First-principles data

A surface Mo atom (bonded to 10 Mo, and to C and Co of the adsorbate; level with the adsorbate-free surface's top heavy atom) beside the adsorbed product of the step CoCp(CO)2 → Co(C5H5)(CO)* + CO* on clean Mo(110) (adsorption density 0.89 nm⁻²) was studied in RPBE ΔSCF on r2SCAN+rVV10 geometries (remark: its lab check passed, but had no case like this; the product may have lower forms), where its core-level Mo 3d5/2 binding energy (from the Fermi level, calibrated to one measured line) equals 227.83 eV and its core-level Mo 3d5/2 binding-energy shift (relative to the substrate's own line) equals -0.07 eV.